compound; symmetry; method; remark; result
RhIrO4; Cmmm; GGA-PBEsol; without LO-TO splitting; highest zone-center phonon frequency 751 cm⁻¹
V3Mn3Sn2; P-6m2; revPBE; -; "density of states within about 0.2 eV of the Fermi level 0.893 states/eV per atom; spin polarisation near the Fermi level 6.34 %; largest spin moment on one atom 1.596 μB"